DFT results

crystal; case; theory; remark; a_iso(¹¹⁵In) [MHz]; ¹¹⁵In hyperfine coupling tensor principal component (smallest in magnitude) [MHz]; principal value of A(¹¹⁵In) with the second-largest magnitude [MHz]; ¹¹⁵In HFCC (largest-magnitude principal component) [MHz]
amorphous InGaZnO4 of low density (5.53 g/cm³); "In atom (neighbours O at 2.08, 2.09, 2.17, 2.18 and 2.23 Å; nearest metal Ga at 2.96 Å; 4.73 Å from the defect) at an O vacancy holding one H (charge 0; as H on metal; the missing O was bonded to 3 In and 1 Ga; nearest metals In at 1.9 Å, Zn at 2.1 Å, In at 2.3 Å, Ga at 3.0 Å and Ga at 3.5 Å)"; HSE06 on r2SCAN geometries; "not checked against measurements; a learned potential made the glass; this method's Ga and In couplings were 30 to 70% too small in two measured radicals; the isotropic part lacks core polarization; this form is never the stable one in HSE06"; 126; 123; 124; 130